Calculated properties

Calculations on P [#166] (started as C2/m) with LDA (remark: doubtful: it includes the strain energy of another functional's geometry) yield a ΔE (vs. R-3m phase) of 0.02 meV per atom.
Calculations on B1 Se1 [#194] with HSE06 (remark: doubtful: it includes the strain energy of another functional's geometry) yield a ΔE (vs. R-3m phase) of 1357 meV per atom.
With SCAN, we obtain for SeS2 [Pa-3] (remark: doubtful: it includes the strain energy of another functional's geometry) a ΔE (vs. R-3m phase) of 248.5 meV per atom.